When CaCl2O4 (phase not stated) is measured, the density is 2.71 g/cm³ (298 K). Calculations on CaCl2O4 in Ccce with r2SCAN+rVV10 yield a density ρ of 2.96 g/cm³, an E_compound − E_competing phases of 232 meV per atom and a cohesive energy per atom of 3.33 eV/atom.

With r²SCAN, we obtain for LiLuAu2 in Fm-3m a density ρ of 12.65 g/cm³, an E_compound − E_competing phases of 24 meV per atom, a cohesive energy per atom of 3.92 eV/atom and a N(EF) of 0.61 per eV per atom.

Calculations on ZrHg3Te2Br6 in R-3m (NSP calculation) with r2SCAN+rVV10 yield a density ρ of 5.86 g/cm³ and a cohesive energy per atom of 2.76 eV/atom.

Calculations on AlLiNa2F6 in P21/c with r²SCAN yield a density ρ of 3.11 g/cm³, an E_compound − E_competing phases of 0 meV per atom and a cohesive energy per atom of 4.70 eV/atom.

Calculations on Nb2GeB2 in P63/mmc with r²SCAN yield a density ρ of 7.52 g/cm³, an E_compound − E_competing phases of 18 meV per atom, a cohesive energy per atom of 6.49 eV/atom and a N(EF) of 0.33 per eV per atom.

Calculations on Pb3GeTe4 in R3m with r2SCAN+rVV10 yield a density ρ of 7.49 g/cm³, an E_compound − E_competing phases of 23 meV per atom and a cohesive energy per atom of 3.28 eV/atom.

Calculations on BaPt2Cd4 in P42/mnm with r²SCAN yield a density ρ of 10.22 g/cm³, an E_compound − E_competing phases of -43 meV per atom, a cohesive energy per atom of 3.07 eV/atom and a N(EF) of 0.33 per eV per atom.

Calculations on Cd4Pd5Si in P4/mmm with PBEsol yield a density ρ of 10.53 g/cm³ and a N(EF) of 0.29 per eV per atom.